CoAs2O4 [P42/m] by r²SCAN+U => elastic stiffness C16 0.2 GPa
Cu2Ag2AuZn2 [C2/m] by DFT (r2SCAN) => Fermi-level DOS projected onto Cu 3d orbitals (per eV per Cu atom) 0.072, Fermi-level DOS projected onto Ag 4d orbitals (per eV per Ag atom) 0.038, Fermi-level DOS projected onto Au 5d orbitals (per eV per Au atom) 0.052, Fermi-level DOS projected onto Zn 3d orbitals (per eV per Zn atom) 0.005
ScTi3Sn2N2 [P3m1] by DFT (r2SCAN) => incompressibility 138 GPa
BaPdSb [P-6m2] by r²SCAN+rVV10 => mean atomic volume 30 Å³ per atom